Compound, Symmetry, System, Theory, Remark, Result
"(110) surface of copper, initially bare, with 2.8 bromine atoms added per square nanometer", -, "recoil ejection of Br from the surface, kick along the outward normal to the Br atom, which has 2 Br-Cu bonds to the surface and is outermost, 0.72 nm² cell at 0 K", r2SCAN+rVV10 on r2SCAN geometries, the same calculation in r2SCAN missed its lab check on differences between elements' cohesive energies, energy cost of removing a neutral bromine atom with all atomic positions fixed 3.60 eV
α-Al2O3, R-3c, "Ge on Al's site next to Y on Al's site, charge -1", r2SCAN meta-GGA, -, Bader atomic charge at a single Al site (distance to defect centre: 4.1 Å) 2.52 e
reaction Ir(MeCp)(cod)* → Ir(cyclo[CCH2CH2CHCHCH2CH2CH])(MeCp)* + H* on Ir(111) precovered with 3.7 N per nm², -, "1.61 nm² cell, cod: 1,5-cyclooctadiene", RPBE//rev-vdW-DF2, "the reactant is unbound in this method, so this means little", barrier height from the adsorbed reactant to the transition state 1.23 eV
silicon carbide (SiC), F-43m, "B substituting for C at the C-core Lomer edge dislocation, Burgers vector 1/2⟨110⟩, line along ⟨110⟩, glide plane (001), core structure: 5/7 ring, one defect per 12.3 Å of line", r2SCAN meta-GGA, the crystal between the cell's cores is strongly sheared, "shortest interatomic distance to B at the core in charge state 0 1.61 Å; net atomic charge of B at the dislocation core from Löwdin population analysis, charge state 0 -0.64 e; Hirshfeld moment on the B atom at the dislocation core (q = 0) 0.17 μB; distance r from the core center, most stable site, charge state 0 0.8 Å; ΔV/V (Voronoi) of its most favorable site in the clean core (q = 0) -4.6 %"
"Cl_O-doped MgZnO2 (Pmc21) at 3.12% site fraction, 1.3×10²¹ Cl/cm³", -, "ordered alloy, periodic array of neutral dopants, site beside 2 Mg and 2 Zn, at the undoped r2SCAN lattice, site symmetry m, no spin-orbit coupling", HSE06 on r2SCAN geometries, not checked against measurements, calculated host bandgap before doping 3.844 eV
single Si atom on a freestanding 1H-WS2 monolayer with one S vacancy in the top surface, -, where it lands from above, r2SCAN+rVV10, -, out-of-plane height above the sheet mid-plane 1.64 Å; AIM atomic charge q(Si) 0.19 e; local moment of Si in the PAW sphere 0.34 μB; d_min(guest Si–sheet W) 2.46 Å; maximum displacement d_max of any atom in the sheet 0.16 Å; total magnetization 2 μB
[WOF(OH)3]⁻ dissolved in water, -, "distorted trigonal bipyramidal, doublet", ωB97M-V/SMD//B3LYP-D4 with no outer waters, -, IAO charge on W 1.96 e; q_IAO(F ligand) -0.64 e; average IAO charge per hydroxide ligand -0.51 e; intrinsic atomic orbital (IAO) partial charge of the oxo ligand -0.78 e; IAO charge on the most positive H 0.390 e; integrated spin density on W 0.95
m-hafnium oxide, -, "N_O-S_O pair, charge 0, spin 1/2, on the O site with 4 Hf at a mean 2.20 Å and the O site with 3 Hf at a mean 2.08 Å, about C1 symmetry, nucleus: Hf with 6 O at 2.04 to 2.27 Å and 1 S at 2.43 Å, 4.15 Å from the atom with the most spin", HSE06 hybrid DFT, this charge is never the stable one, integrated spin magnetization in the atom's Voronoi volume 0.011 electrons; p-orbital spin population in the atom's PAW sphere 0.001 electrons; integrated d spin density inside the atomic PAW sphere 0.005 electrons
"Si(100)-(2×1):H,NH2 with one of each on every dimer and all NH2 along the same edge of the row", -, "F atom (in CHF2; bonded to C; accepting an H bond from N; one of 2 alike) of reacted CF2 (turned into CHF2 (with H from the slab, on N)), coverage 0.85 per nm²", HSE06 ΔSCF on r2SCAN+rVV10 geometries, not checked against measurements; other products may be lower, F 1s binding energy shift relative to F bonded to C in gas-phase CF2 -4.44 eV
α-cristobalite SiO2(101) with 4.9 single silanols per nm², -, "band of the O-H stretch of hydrogen-bonded OH bonded to Si (the higher in wavenumber of 2 such; one mode per cell) at the reacting site after the step Mg-O-H* + Hf(NMe2)4 → Mg-O-Hf(NMe2)3* + HNMe2 (earlier: MgCp2 binds at O-H and loses Cp as CpH, then H2O replaces the grafted group's Cp with OH, releasing CpH), 1.6 nm² cell", DFT (PBEsol), not checked against measurements; the product may have lower forms, absolute IR intensity A per cell (E-field perpendicular to the surface) 21 km/mol
Al(N(CH3)2)2(CH3) adsorbed on Al-terminated D023-ZrAl3(110), -, -, rev-vdW-DF2, this method missed its lab check, "adsorption energy (negative values indicate binding) -2.81 eV; ΔEf [Al(s), CH4(g), NH3(g), H2(g) reference] 1.09 eV"
N diffusion along the coincidence interface of Ru(0001) with O-terminated α-quartz SiO2(0001), -, "matched at 13:4 surface cells, rotated by 13.9°, SiO2 strained by -0.9% and -0.9%", r2SCAN meta-GGA, this method missed its lab check; an idealized interface; some host atoms leave their sites in the lowest form, energy penalty for interstitial occupancy by N relative to its most stable state there 0.00 eV